DFT results

crystal & symmetry & functional & remark & surface formation energy [J m⁻²] \\
\hline
(001) MgSc2SnN4 surface & I4/mmm & r2SCAN & may be polar & 1.23 \\